DFT (r2SCAN) gives Hf$_2$Sn$_3$S$_{10}$ (space group P$\bar{3}$m1) (+3.6% [11$\bar{2}$0]/[0001] shear strain) a calculated lowest direct bandgap of 1.970 eV.
SOGGA11-X predicts that Zn4Se3Te (space group Pmm2) (+5.4% shear strain between [100] and [001]) has a calculated lowest direct bandgap of 3.847 eV.
RS-DDH predicts that ZnTe (space group F-43m) (+1.5% shear strain between [110] and [001]) has a calculated lowest direct bandgap of 2.079 eV. Experimentally, unstrained ZnTe (sphalerite, F-43m) has a band gap of 2.25 eV (at Γ).
HISS gives TlGeI$_3$ (space group R$\bar{3}$) a calculated lowest direct bandgap of 3.616 eV, a directionally averaged hole effective mass (harmonic mean) of 0.669 m₀, a C11 of 7.18 GPa, a C12 of 5.91 GPa, a C13 of 5.07 GPa and a C33 of 9.48 GPa.
SOGGA11-X gives Ga$_4$P$_3$Sb (space group P$\bar{4}$3m) a calculated lowest direct bandgap of 2.747 eV.
RS-DDH gives Mg$_3$Cd$_3$Se$_2$Te$_4$ (space group P3m1) (biaxial ε$_∥$ = +0.5%, (0001) plane) a calculated lowest direct bandgap of 1.979 eV.
hybrid DFT (HSE06) predicts that Rb$_3$Sc$_2$AlSb$_3$H$_3$ (space group R3) has a calculated lowest direct bandgap of 2.269 eV.
PBEsol+D3 predicts that NaAgZnSnS$_4$ (space group I$\bar{4}$) has a calculated lowest direct bandgap of 0.868 eV.